First-principles data

diamond cubic Si (space group Fd-3m, #227), Ga$_\text{Si}$–Au$_\text{Si}$ center, charge +1, spin 1/2, about Cs symmetry, nucleus: Si with 4 Si at 2.36 Å, 3.78 Å from the atom with the most spin
functional: HSE06 hybrid DFT
remark: the isotropic part lacks core polarization
isotropic ²⁹Si hyperfine parameter A$_{iso}$: -9.52 MHz
anisotropic ²⁹Si hyperfine constant b (A∥ = a + 2b): -3.14 MHz

4H-SiC (space group P6$_3$mc, #186), Re$_\text{Si}$ defect, 4H polytype, charge 0, spin 1/2, on the hexagonal site of Si, about Cs symmetry, nucleus: Si with 4 C at 1.88 to 1.89 Å, 3.14 Å from the atom with the most spin, mean of 2 alike
functional: HSE06 hybrid DFT
remark: a mean over unlike nuclei or directions; the isotropic part lacks core polarization
isotropic ²⁹Si hyperfine parameter A$_{iso}$: -11.2 MHz
anisotropic ²⁹Si hyperfine constant b (A∥ = a + 2b): -1.31 MHz

β-Si3N4 (space group P63/m), Si on N's site next to Si on N's site, charge -1, spin 1/2, on the N site with 3 Si at a mean 1.73 Å and the N site with 3 Si at a mean 1.73 Å, about C1 symmetry, nucleus: Si with 4 N at 1.72 to 1.80 Å, 2.7 Å from the atom with the most spin
functional: PBEsol on HSE06 geometries
remark: this charge is never the stable one; the isotropic part lacks core polarization
isotropic ²⁹Si hyperfine parameter A$_{iso}$: -5.62 MHz
anisotropic ²⁹Si hyperfine constant b (A∥ = a + 2b): -10.6 MHz

zincblende SiGe (space group F-43m, #216), interstitial vanadium atom, an ordered alloy, charge +1, spin 2, about Td symmetry, nucleus: Si with 4 Ge at 2.38 to 2.46 Å and 1 V at 2.51 Å, 2.51 Å from the atom with the most spin, mean of 4 alike
functional: HSE06 hybrid DFT
remark: the ground state is unsure; a mean over unlike nuclei or directions; the isotropic part lacks core polarization
isotropic ²⁹Si hyperfine parameter A$_{iso}$: 11.6 MHz
anisotropic ²⁹Si hyperfine constant b (A∥ = a + 2b): 0.18 MHz